First-principles data

Hf₂S₂SeTe (P3m1, no. 156) / r2SCAN+rVV10+SOC / calculated band-gap energy 0.00 eV
RbZnAs (P6₃/mmc, no. 194) / HSE / volumetric mass density 4.322 g/cm^3 / mean nearest-neighbor separation 2.872 Å / lattice parameter a 4.262 Å / lattice constant c 11.03 Å / ⟨d⟩ from the Rb site to its 12 NNs 3.696 Å
B2AsP (P-4m2) / r2SCAN+D3(BJ) / volume 12.5 Å3/atom
Ag₃BiSe₄ (I-42m, no. 121) / r²SCAN / wavenumber of the lowest-lying optical phonon at the Brillouin zone centre (negative if imaginary) 26.71 cm-1
AlIn₃P₂AsSb (P1, no. 1), +2% axial strain in the [010] direction / HSE / lattice parameter a 5.968 Å / b lattice parameter 6.132 Å / lattice constant c 7.291 Å / volumetric mass density 4.816 g/cm^3 / mean nearest-neighbor separation 2.503 Å / minimum first-shell coordination distance d_min of As 2.500 Å
La₂Zn₂PSbO₂ (P4mm, no. 99) / r2SCAN+SOC / volume 19.8 Å3/atom
Cu₃AsSe₄ (P-43m, no. 215) / GGA-PBEsol / maximum zone-centre phonon frequency ω_max of the modelled cell 218.1 cm-1 / ν (Hill average) 0.370 / polycrystalline P-wave velocity 4.189 km/s / v_t (polycrystal) 1.903 km/s / Debye temperature from elastic constants 231.5 K; vs measured: Cu3AsSe4 (I-42m): longitudinal speed of sound = 3.5 km/s (298 K, ultrasound), transverse speed of sound = 2.1 km/s (298 K, ultrasound); Cu3AsSe4 (sphalerite, F-43m): Debye temperature = 169 K
Ge₇C (Amm2, no. 38), +0.8% isotropic strain within the (001) plane / GGA-PBEsol / D(E) averaged from about 0.2 eV below to about 0.2 eV above E_F 0.142 states/eV per atom / strain-induced change in total energy 0.992 meV atom⁻¹ / half-trace of the in-plane stress tensor (compression negative) 0.988 GPa